First-principles data

At the r2SCAN ΔSCF on r2SCAN+rVV10 geometries level, an In atom (in a molecule with no bond to the surface; bonded to 3 C) of intact adsorbed InMe3 on Ru(0001) with one fcc-bound H atom per top-layer Ru atom (surface concentration Γ = 0.99 nm⁻²) (remark: not checked against measurements) shows an initial-state part of the In 3d5/2 shift (relative to In bonded to 3 C in gaseous InMe3, after adding the adsorbate-free surface's work function) of -0.02 eV.